First-principles data

According to SG4, Vac_Ga[0] in hexagonal zirconium gold gallium nitride Zr4AuGaN2 [P-6m2] (32-atom cell, from the pure elements) (remark: doubtful: it includes the strain energy of another functional's geometry) has a formation energy of 3.17 eV. According to AM05, Pd_Ag[0] in hexagonal intermetallic PdAg3 [P63/mmc] (24-atom cell, Pd-rich) (remark: doubtful: it includes the strain energy of another functional's geometry) has a formation energy of 0.10 eV.